Task: estimate the a collision-limit estimate on PBE0-D3(BJ) result for the gas-phase reaction Si(NMe2)(OiPr)3 → Si(OiPr)3 + NMe2 (remark: not checked against measurements).
Answer: upper bound on log10(k∞/s⁻¹) at 200 °C -24.5, upper bound on log10(k∞/s⁻¹) at 300 °C -16.7 and upper bound on log10(k∞/s⁻¹) at 400 °C -11.2

Task: estimate the rev-vdW-DF2 result for the elementary step CH3C(CH2)OH* + * → CH3C(CH)OH* + H* on Ir(111) (remark: not checked against measurements).
Answer: energy change of the surface reaction, each species adsorbed on its own -0.05 eV

Task: estimate the RPBE-D3//r2SCAN+rVV10 result for butanal adsorbed on α-cristobalite SiO2(101) with 2.4 OSiMe3 and 2.4 OH per nm² (coverage 0.61 per nm², reacted: C5H11O (with CH3 from the surface, on Si)) (remark: not checked against measurements; one of several forms of this termination; other products may be lower).
Answer: reactive adsorption energy relative to the gas-phase molecule (negative = exothermic) -1.59 eV

Q: What does r²SCAN give for O at an interstitial site in amorphous In-Ga-Zn oxide (In:Ga:Zn = 3:2:1 at. ratio) (charge 0, as a peroxide ion, with O bonded to Ga at 1.93 Å, In at 2.28 Å, and O bonded to In at 2.25 Å) (remark: a learned potential made the glass)?
A: The O–O bond length is 1.474 angstrom, the highest harmonic vibrational frequency of the defect atoms (host fixed) is 872 1/cm and the mean Bader charge on those oxygen atoms is -0.71 e.

Q: What does r2SCAN+rVV10 give for polar orthorhombic (Pca21) ZrO2 with Ti on 25% of the cation sites (stress-free, one quasi-random Zr24Ti8O64 cell)?
A: The effective coordination number of Ti is 5.3, the mean Ti bond length is 1.964 angstrom, the effective coordination number of Zr is 6.3, the mean Zr bond length is 2.123 angstrom, the effective coordination number of O is 3.0 and the mean O bond length is 2.076 angstrom.

Task: estimate the r2SCAN on HSE06 geometries result for the point defect Ag_{Si} in diamond cubic silicon (charge -1, spin 1, about C3v symmetry, nucleus: Si with 4 Si at 2.36 Å, 5.94 Å from the atom with the most spin, mean of 6 alike) (remark: the ground state is unsure; the isotropic part lacks core polarization).
Answer: ²⁹Si Fermi contact term -15.0 MHz and anisotropic HF interaction constant b for ²⁹Si (defined by A∥ = a + 2b) -2.20 MHz

Q: What does r2SCAN with semicore states give for an O atom (bonded to 1 In and 2 Ga at 1.82 to 2.09 Å) (the lower in coupling of 2 such) in amorphous InGaZnO4 of low density (4.75 g/cm³) (defect-free, quenched sample 3) (remark: such values missed their lab check; a learned potential made the glass)?
A: The ¹⁷O quadrupolar coupling constant C_Q is 3.83 MHz.

Task: estimate the PBEsol (partly with r2SCAN force constants) + T-matrix and Boltzmann transport result for the point defect Mo_{C} in diamond (carbon) (net charge +1, 1 unpaired e⁻, 1E20 defects/cc, free-carrier scattering omitted) (remark: the same calculation in r2SCAN missed its lab check on dopants that give free carriers; leaves out scattering by the defect's spin or reorientation; rough, as its electronic state depends on the k-points; sensitive to a small gap between the defect's levels).
Answer: lattice thermal conductivity at 300 K with a boundary scattering length of 20 nm 59.9 W/(m·K), lattice thermal conductivity at 300 K with a boundary scattering length of 100 nm 146 W/(m·K) and lattice thermal conductivity at 300 K with a boundary scattering length of 1000 nm 238 W/(m·K)

Q: What does ωB97M-V without VV10//ωB97X-D3(BJ) give for gaseous SiMe(OSiH3) (name: methyl(siloxo)silicon) (remark: not checked against measurements)?
A: The isotropic static electronic polarizability is 11.3 Å³.

Q: What does r2SCAN+rVV10 give for the reaction 1/2 F2(g) → F(surface) on initially bare W(110), after adsorbing 7.1 F per nm² (0.85 nm² cell) (remark: this method missed its lab check)?
A: The mean reaction energy between zero coverage and this coverage is -4.22 eV and the incremental reaction energy, averaged from 4.7 per nm² up to this coverage is -4.28 eV.

Task: estimate the r2SCAN+rVV10 result for the reaction B-C + H2O → B-OH + H-C of one molecule with one B-C bond in amorphous SiBCN with 8 at.% H (Si28B24N54C8H10 model) (scission of one typical 1.6 Å bond, first shell of attacked B: 2 N + 1 C, of departing C: 4 B, B–C–B angles involving this bond 108°, 118° and 119°) (remark: barely checked against measurements; the glass is a bond-switching model; this glass's gap and easiest reactions may be those of defects; probably about 0.2 eV too low, to judge by coupled cluster on molecules).
Answer: transition-state energy relative to the gas-phase molecule and pristine glass 1.11 eV and ΔE‡ relative to the molecule's lowest minimum beside the bond 1.68 eV

Q: What does a collision-limit estimate on r2SCAN-D4//PBE0-D3(BJ) give for the gas-phase reaction Cr(thd)3 → Cr(thd)2 + thd (thd: 2,2,6,6-tetramethyl-3,5-heptanedionato) (remark: not checked against measurements)?
A: The upper bound on log10(k∞/s⁻¹) at 200 °C is -18.8, the upper bound on log10(k∞/s⁻¹) at 300 °C is -11.6 and the upper bound on log10(k∞/s⁻¹) at 400 °C is -6.5.

Q: What does harmonic transition-state theory on optB88-vdW//rev-vdW-DF2 give for the reaction CCCCC* → CCCC* + C* on Al/Ir-terminated IrAl(110) (remark: the same calculation in rev-vdW-DF2 missed its lab check on barriers)?
A: The log₁₀ of the forward rate constant kf (s⁻¹) at 200 °C is -8.5, the log₁₀ of the forward rate constant kf (s⁻¹) at 300 °C is -4.8, the log₁₀ of the forward rate constant kf (s⁻¹) at 400 °C is -2.2 and the log10 of the reverse rate coefficient in s⁻¹ per surface site at 300 °C, for unit coverages of the reacting species is -0.3.

Task: estimate the r2SCAN-D4//PBE0-D3(BJ) result for the gas-phase reaction Hf(MeCp)(NMe2)3 → Hf(MeCp)H(NMe2)2 + MeN=CH2 (remark: not checked against measurements).
Answer: single-step barrier height in enthalpy at 298 K 193.4 kJ/mol

Q: What does r2SCAN ΔSCF on r2SCAN+rVV10 geometries give for a Cl atom (in Cl3Hf; bonded to Hf, and to 2 La of the surface) of the adsorbed product of the step HfCl4 → HfCl3* + Cl* on bare hexagonal La2O3(0001) (coverage 0.83 per nm²) (remark: not checked against measurements; the product may have lower forms)?
A: The initial-state Cl 2p3/2 chemical shift referenced to Hf-bonded Cl in the free HfCl4 molecule is -1.65 eV.

Task: estimate the transition-state theory on rev-vdW-DF2//r2SCAN+rVV10 result for the reaction [C2H5O]* + Hf(NMe2)4 → NMe2* + [C2H5O]Hf(NMe2)3 (Hf(NMe2)4 = tetrakis(dimethylamido)hafnium) at a full inhibitor layer of ethanol (bound by EtOH → C2H5O* + ½ H2; 5.4 per nm²), less one molecule per cell, on clean (0001) surface of cobalt (10 Pa gas pressure, 1.47 nm² cell) (remark: not checked against measurements; an unconfirmed saddle; the reference layer relaxed to a lower form; with estimated vibrations).
Answer: log10 of the rate constant from the adsorbed state in s⁻¹ at 250 °C -7.2